Computed values

As on Ga's site near the interface of Al2O3 on cation-terminated In0.5Ga0.5As(001), 0.6 Å into the In0.5Ga0.5As from interface 1, the upper cation-terminated (001) face of In0.5Ga0.5As against Al2O3, at a site bonded to 2 As + 2 O by DFT (r2SCAN) (remark: one site in one model; not converged with the cell's size; the same calculation in HSE06 missed its lab check) → thermodynamic charge transition level ε(+2/0) referenced to the In0.5Ga0.5As valence band maximum 0.10 eV